Computed values

Bi₂SSeTe in P2/m, No. 10
functional: revPBE+D3(BJ)
remark: doubtful: it includes the strain energy of another functional's geometry
energy relative to the R3m order with 100% unlike pairs: 3.485 meV/atom